First-principles data

HSE06 ΔSCF on r2SCAN geometries gives a Zn atom (neighbours O at 1.91, 2.00 and 2.14 Å; H at 1.81 Å; nearest metal Ga at 2.83 Å; 1.81 Å from the defect) at an O vacancy holding one H (charge +1; as H on metal; the missing O was bonded to 1 In, 1 Ga and 1 Zn; nearest metals Zn at 1.9 Å, In at 2.2 Å, Zn at 2.7 Å, Ga at 2.9 Å and In at 3.2 Å) in amorphous InGaZnO4 of low density (5.24 g/cm³) (remark: not checked against measurements; a learned potential made the glass; without the cell's charged background, about 0.2 eV higher per unit of positive charge) a ΔBE(Zn 2p) relative to the Zn mean in the defect-free film of 0.90 eV.